First-principles data

HSE06 predicts that a (11-20) slab of CsAcS<sub>2</sub> [R-3m, no. 166] (slab thickness = 11.1 Å) has a theoretical bandgap of 3.04 eV.